Q: What does PBEsol give for barium ditelluride in I4/mmm?
A: The computed VBM–CBM gap is 0.36 eV.

Q: What does r2SCAN give for BeGe4O9 in P2_1/m?
A: The computed VBM–CBM gap is 3.12 eV.

Task: estimate the HSE06 result for Mg5Al6O14 in R3.
Answer: computed VBM–CBM gap 6.82 eV

Task: estimate the r2SCAN result for GaHf2TaO8 in I-42m.
Answer: computed VBM–CBM gap 4.07 eV

Task: estimate the GW (G₀W₀@r2SCAN) result for Ca5(BO3)3F in Cm.
Answer: computed VBM–CBM gap 7.32 eV

Task: estimate the HSE06 result for Sn17Ge2 in P1.
Answer: computed VBM–CBM gap 0.22 eV

Task: estimate the r2SCAN result for Sc10TaNb9O40 in C2.
Answer: computed VBM–CBM gap 3.16 eV

Task: estimate the r2SCAN result for LaAlN2 in P2_12_12_1.
Answer: computed VBM–CBM gap 2.55 eV

Q: What does HSE06 give for Tl2PbBiIn3S8 in C2/m?
A: The computed VBM–CBM gap is 0.40 eV.

Q: What does evGW0 give for BiNbO4 in C2/c?
A: The computed VBM–CBM gap is 4.08 eV.
Experimentally, BiNbO4 (phase not stated) has a band gap of 2.6 eV.

Q: What does HSE06 give for CuBTe2 in I-42d?
A: The computed VBM–CBM gap is 1.78 eV.

Task: estimate the HSE06 result for Cu2HgTiTe4 in P-42m.
Answer: computed VBM–CBM gap 1.54 eV